Calculated properties

Re3Rh(10-13) in P6_3/mmc
functional: r²SCAN
work function: 4.63 eV

Mn3Co4Sn in I4/mmm, (114) surface
functional: r²SCAN
surface energy: 2.01 J/m²

Ti4ZnGa5 in P4/m
functional: r²SCAN
bulk modulus: 121 GPa

Sr3GeO5 in I4cm
functional: r²SCAN
shear modulus: 51 GPa
Young's modulus: 127 GPa

AlSiS in R-3m
functional: r²SCAN+rVV10
lattice thermal conductivity in its best direction at 300 K by the Boltzmann equation in r2SCAN: 41.86 W/(m K)

Sc4GeTe3(121) in P2/c
functional: r²SCAN
surface energy: 0.53 J/m²

CdSiAsP in I212121
functional: a model fitted to full electron-phonon transport (PBEsol, on bands fitted to HSE06's, with spin-orbit coupling)
best power factor with holes, as a mean over directions, by a model fitted to full matrix elements: 12 μW/(cm K²)

CaMgZnAs2 in P3m1
functional: evGW0
calculated band gap: 1.86 eV